First-principles data

When a Gd dopant on a Ca site in calcium ruthenium oxide (Ca2Ru2O7) in I4_1/amd (1 in 8) is calculated with MACE-MPA-0 (machine-learned potential), the substitution energy E_sub is -2.77 eV.

We ran r2SCAN+SOC on a Ga dopant on a B site (10-fold site) in molybdenum boride (Mo5B3) in Fmmm (1 in 12) and found that its substitution energy E_sub is 0.66 eV.

We ran r2SCAN on Ni substituting for Rh in ScRhTe in F-43m (1 in 8) and found that its substitution energy E_sub is 1.69 eV.

When C substituting for O (site 3 of 3) in KBa3Nb4O12 in P4/mmm (1 in 24) is calculated with SCAN+rVV10 (remark: doubtful: it includes the strain energy of another functional's geometry), the substitution energy E_sub is 6.27 eV.